DFT results

According to r2SCAN meta-GGA, In4P2AsSb (010) [Cm] (8.7 Å film) has an E_vac − E_VBM of 5.19 eV.
According to HSE06@PBE, Ga2AlAs3 (100) [Imm2] (6.0 Å film) has a calculated bandgap energy of 0.83 eV.